Q: What does r²SCAN give for Sr4Mg [I4/mmm]?
A: The crystal density is 2.53 g/cm^3.